LiVPtZn in F-43m
functional: HSE12s
theoretical minimum direct band gap: 0.700 eV
hole effective mass (harmonic mean over directions): 0.288 mₑ

Na2Li2MgZnTe4 in Cm
functional: PBE0
theoretical minimum direct band gap: 2.683 eV

Cd2HgS2Te in Cm, P = 1 GPa
functional: HSE06
theoretical minimum direct band gap: 0.955 eV

BaSnScNbO6 in R3m
functional: HSE06
theoretical minimum direct band gap: 3.320 eV

Mg3Zn3S5Se in P1, -1.2% uniaxial strain along [100]
functional: HSE06
theoretical minimum direct band gap: 3.686 eV
strain energy: 0.721 meV per atom
axial stress under uniaxial loading (tensile positive): -0.816 GPa

Rb2PbSn2Se4 in C2/m
functional: HSE06
theoretical minimum direct band gap: 1.276 eV

Cd6ZnS2Se5 in R3m, -3.6% (0001) biaxial strain, out-of-plane dimension fixed
functional: HSE06
theoretical minimum direct band gap: 1.676 eV

CsBe4As3 in P4/mmm
functional: LDA
theoretical minimum direct band gap: 0.604 eV

hexacyanocobaltic acid in P-31m
functional: optB88-vdW+U
theoretical minimum direct band gap: 5.188 eV

Sr2AlBiO6 in I4/m
functional: PBEsol
theoretical minimum direct band gap: 0.936 eV

In2Al5Sb6As in R3m
functional: HSE06
theoretical minimum direct band gap: 0.573 eV
median optical transition energy: 4.139 eV

SnPt2S3Se3 in P3m1, -2.4% (0001) biaxial strain
functional: LDA
theoretical minimum direct band gap: 0.799 eV

SrHfP2O8 in P-3
functional: MGGAC
theoretical minimum direct band gap: 5.309 eV

C4H4GaI3N2 in P-1, -2.4% biaxial strain in the (010) plane
functional: r2SCAN+D4
theoretical minimum direct band gap: 2.493 eV

C12H24N2Se2 in P-1
functional: DSH
theoretical minimum direct band gap: 4.139 eV

GaAl3BP5 in R3m
functional: HSE06
theoretical minimum direct band gap: 1.877 eV

MgZn5SiO8 in Immm, on the lattice of Zn5CdSiO8
functional: HSE06
theoretical minimum direct band gap: 3.129 eV
median optical transition energy: 11.03 eV

C9Fe3O9Te2 in P-1
functional: rMS-RPBEl
theoretical minimum direct band gap: 2.018 eV

MgZnSSe in R3m, +2% (10-10) biaxial strain, out-of-plane dimension fixed
functional: PBEsol
theoretical minimum direct band gap: 1.646 eV

Bi2Ge2O7 in Fd-3m, on the lattice of Bi2Sn2O7
functional: r²SCAN
theoretical minimum direct band gap: 2.395 eV

Bi2O2S in Pnnm, +1.5% biaxial strain in the (100) plane, other dimensions held
functional: r2SCANh
theoretical minimum direct band gap: 2.123 eV

AgAu3Al4O8 in Imm2
functional: LDA
theoretical minimum direct band gap: 0.722 eV

BaBPO5 in P3221
functional: PBEsol
theoretical minimum direct band gap: 5.536 eV

Li2MoSe4 in Fd-3m
functional: PBEsol
theoretical minimum direct band gap: 0.371 eV